DFT results

formula & case & functional & remark & result \\
\hline
clean Ru(0001) surface & reaction Ru(EtCp)2 → C14H17Ru* + H* (by C-H scission; Ru(EtCp)2 = bis(ethylcyclopentadienyl)ruthenium) at a full inhibitor layer of ethanol (bound by EtOH → C2H5O* + ½ H2; 5.7 per nm²), 1.57 nm² cell, gas at 10 Pa & transition-state theory on optB88-vdW//r2SCAN+rVV10 & not checked against measurements; the inhibitors move aside, over an unknown barrier; with estimated vibrations & activation energy for reaction out of the adsorbed state from the Arrhenius equation at 250 °C 1.37 eV; log10 of the forward rate constant from the adsorbed state (s⁻¹) at 250 °C -0.3; log10 of the backward rate constant (s⁻¹) at 250 °C 5.6; log10 γ (γ = reaction probability per collision) at 250 °C -11.4 \\
bixbyite indium oxide & $\mathrm{Cl_{O}}$ center, charge +1 & DFT (PBEsol) & - & nearest-neighbor Cl–In distance 2.40 Å; radial force constant of the shortest Cl–In pair 7.5 eV/Å²; Cl–In distance to the 2nd nearest In atom 2.49 Å; Cl–In stretching force constant for the 2nd nearest In atom 5.1 eV/Å²; distance between Cl and its 3rd closest In neighbor 2.52 Å; Cl–In bond-stretching force constant k (3rd closest In atom) 4.4 eV/Å² \\